Computed values

Crystal  Space group  Theory  Remark  Bulk modulus [GPa]
ordered Cd₀.₂₅Hg₀.₇₅F₂  Pm  DFT-PBEsol  -  59
Ge1 Nb1 Si3 Ti1  C2  DFT-PBEsol  -  163
Pt3PdSi2  C222  PET-MAD-S 1.6 (machine-learned potential)  doubtful  191
Cu1 Ni2 Zn1  C2/m  PET-OMat-S (machine-learned potential)  -  163
Al2 In2 N7 Sc3  R3̄m  PET-OMat-S (machine-learned potential)  -  192
Al3 As2 P1  P3m1  DFT-PBEsol  -  77
Ba2Mg2As2O  I4/mmm  MACE-MPA-0 (machine-learned potential)  -  34
As2 Ca1 Rh1 Ru1  I4̄m2  optB88-vdW  -  76
As1 P1 V1  C2/m  DFT-PBEsol  -  147
Ni1 Pt1 Si1  P4₂/mmc  MACE-MPA-0 (machine-learned potential)  -  174
Pb1 Rh4 Si3 Y4  I4mm  DFT-PBEsol  -  106
Ba2 O5 Sc2  C2/m  SevenNet-l3i5 (machine-learned potential)  -  74
Al5 Ga2 Sb7  R3m  PET-OMat-S+D3(BJ) (machine-learned potential)  -  52
As1 Sb1 Te3  Cm  rVV10  -  28
C3 Nb5 Ta1  Cm  PET-OMAD-S (machine-learned potential)  -  230
LaCuSnS3  P21/m  DFT-PBEsol  -  36
Al3 Co2 Sr1  P6/mmm  DFT-PBEsol  -  100
CaLaAgCu  F-43m  DFT-PBEsol  -  53
Cu2 Ge1 La1 Si1  I4mm  SevenNet-l3i5 (machine-learned potential)  -  97
Hg1 Mg2 S1 Se2  P3m1  N12  -  50
Au2 Ba1 S4 Sn1  I222  PET-OMat-S (machine-learned potential)  -  25
La4Co3IrGe4  I-42m  DFT-PBEsol  -  69
Sn2Ge2STe3  Pm  DFT (LDA)  -  33
LiMgPdSn-type CrFeCoGe  -  PET-OMat-S (machine-learned potential)  -  207
Al2 Br6 Ra1  R3  rVV10  -  11
Hf1 Mo1 N3 Nb1  P312  PET-OMat-S (machine-learned potential)  -  284
Pd4 Ti1  I4/m  DFT-PBEsol  -  201
Cd1 O1 Sc2 Zr1  P4/mmm  DFT-PBEsol  -  120
Ag1 Ca2 F8 La1  I4/mmm  DFT-PBEsol  -  81
Ag1 Cu3 Pt1  R3m  DFT-PBEsol  -  177
Ir1 Ni1 Ti1 Zn1  I4̄m2  SevenNet-l3i5 (machine-learned potential)  -  190
AlB4N3P2  R3m  PET-OMAD-S (machine-learned potential)  -  214